First-principles data

According to r2SCAN meta-GGA, a Ga atom (bonded to 4 O at 1.83 to 1.86 Å) (the higher in coupling of 2 such) in amorphous Ga-Zn oxide (Ga:Zn = 5:1) (defect-free, quenched sample 6) (remark: such values missed their lab check; a learned potential made the glass) has a NQCC C_Q for Ga-71 of 11.4 MHz and a quadrupole asymmetry parameter η of 0.09. According to r²SCAN ΔSCF, the metal atom (of those within 4 Å) whose 1s level changes most at an O vacancy (charge +2) in a-InZnO (In:Zn = 1:1) (remark: not checked against measurements; a learned potential made the glass; some sites include a lasting rearrangement of the glass) has a Zn 2p ΔBE spread (1σ over the 17 selected sites that are Zn) of 0.33 eV.